HexSH adsorbed on amorphous HfO2 with 6.7 OH per nm², adsorbed as the whole molecule, 0.84 per square nanometre by r2SCAN+rVV10 (remark: one small patch, and a learned potential made the glass) -> length of the shortest adsorbate-to-surface S-Hf bond 2.95 Å, maximum adsorption-induced S–C bond length change 0.013 Å